First-principles data

* magnesium aluminate spinel: G0W0+BSE refractive index n at 589 nm with electron-hole interaction 1.745 [observed: refractive index 1.718 (spinel, isotropic)]
* HfSnO4 in Cmmm, -0.75% biaxial strain in the (100) plane: HSE06+BSE refractive index n at 589 nm with electron-hole interaction 2.073
* TlCdSbCl6 in P312: G0W0+BSE refractive index n at 589 nm with electron-hole interaction 2.104
* zinc-blende MgSe in F-43m: HSE06+BSE refractive index n at 589 nm with electron-hole interaction 2.436 [observed: MgSe (rock salt, Fm-3m): refractive index 2.44 (at 589 nm)]
* tetragonal germania, [001] axis strained uniaxially by +1%: G0W0+BSE refractive index n at 589 nm with electron-hole interaction 1.941 [observed: unstrained GeO2 (tetragonal, rutile, P42/mnm): refractive index 2.05]
* double perovskite Ba2YSbO6: G0W0+BSE refractive index n at 589 nm with electron-hole interaction 2.031
* BaSrHf2O6 in R3: HSE06+BSE refractive index n at 589 nm with electron-hole interaction 2.031
* Na2SiGeH6 in Pm: HSE06+BSE refractive index n at 589 nm with electron-hole interaction 2.438